1. Cu5Si2 (C2/m), (111) surface: DFT (r2SCAN) workfunction 4.7 eV
2. B₂Pd₁₃ (P1̄, #2), (001) surface plane: DFT (r2SCAN) workfunction 4.5 eV
3. Mg₈NbPd₄₀Sb₇ (I4/mmm, #139), (112) surface plane: DFT (r2SCAN) workfunction 4.5 eV
4. CuSn₂Zr (P4/nmm, #129), (113) surface plane: DFT (r2SCAN) workfunction 4.4 eV
5. Cu₂Nb₃ (I4/mmm, #139), (105) surface plane: DFT (r2SCAN) workfunction 4.4 eV
6. S₂Ta₃Te₄ (C2/m, #12), (201̄) surface plane: r2SCAN+D4 workfunction 4.7 eV
7. FeNdRu (Imma, #74), (101) surface plane: r2SCAN+rVV10 workfunction 2.8 eV
8. AlFe₅Mn₂ (I4/mmm, #139), (100) surface plane: DFT (r2SCAN) workfunction 4.1 eV
9. Hf₂Ni₆Pt (C2/m, #12), (130) surface plane, spin-paired calculation: DFT (r2SCAN) workfunction 4.5 eV
10. CoGeZr (Pnma, #62), (201) surface plane: DFT (r2SCAN) workfunction 3.9 eV
11. AsNbNi (Pnma, #62), (111) surface plane, spin-paired calculation: r2SCAN+rVV10 workfunction 4.3 eV
12. MoRe₂Ti₃ (Cmmm, #65), (111) surface plane: DFT (r2SCAN) workfunction 4.3 eV